First-principles data

compound & system & theory & greatest force pulling the Mo back [eV/Å] & rise of the Mo at the greatest force [Å] & angle of its flight from the normal (as the Mo comes clear) [degrees] & kinetic energy of its lateral motion (as the Mo comes clear) [eV] & kinetic energy of the slab (as the Mo comes clear) [eV] & largest displacement in the slab (as the Mo comes clear) [Å] \\
\hline
Mo(110), with half a layer of O in threefold hollows (2×1) & recoil ejection of Mo from the surface, kick along the outward normal to the Mo atom, which has 10 Mo-Mo and 1 Mo-O bonds to the surface and lies 1.20 Å below the highest atom, 1.12 nm² cell at 0 K, one trajectory after a recoil of 9.246 eV & r²SCAN molecular dynamics & 4.17 & 0.58 & 44 & 0.34 & 0.89 & 0.47 \\